Within LAK on r2SCAN geometries, the nearest metal to an H on metal at an O vacancy holding two H (charge 0) in amorphous InGaZnO4 cooled from the melt at 3 K/ps (remark: such values missed their lab check, which had only other elements; a learned potential made the glass; some sites include a lasting rearrangement of the glass) is found to have an average absolute ¹¹⁵In quadrupole coupling constant C_Q over 5 sites occupied by In of 287 MHz, a magnitude of the ¹¹⁵In NQCC C_Q, lowest of 5 In-occupied sites of 154 MHz, a largest absolute ¹¹⁵In quadrupole coupling constant C_Q among 5 sites where the atom is In of 397 MHz and a ¹¹⁵In C_Q magnitude std. dev. (1σ, 5 In sites) of 100 MHz.